{"compound": "CuNi (100) surface", "space_group": "C2/m, monoclinic", "system": "4.0 Å film", "method": "PBEsol", "work function [eV]": 5.1}